DFT results

crystal, space group, system, theory, change in net magnetic moment [Bohr magnetons]
KCoP3O9, "P-6c2, No. 188", "neutral O vacancy (V_O), site 12l at 0.07 0.41 0.12, O-rich", r2SCAN+U, 0.0